When yttrium scandium sulfide (Y2Sc4S9) in P-3c1, No. 165 is calculated with r2SCAN, the nearest neighbours (Sc–S) is 2.57 Å and the nearest neighbours (Y–S) is 2.69 Å.